PBEsol+DMFT run on Mn2VNb (P4/mmm, tetragonal), (110) slab, d_slab = 6.2 Å finished: calculated bandgap = 0.0 eV
DFT (r2SCAN) run on MgCa5S6 (C2/m, monoclinic), (010) slab, d_slab = 11.8 Å finished: calculated bandgap = 2.8 eV
HISS run on BiGa2In6 (C2/m, monoclinic), (010) slab, d_slab = 9.4 Å finished: calculated bandgap = 0.0 eV
DFT (r2SCAN) run on AlGaZn2Ca (Imm2, orthorhombic), (100) slab, d_slab = 12.2 Å finished: calculated bandgap = 0.0 eV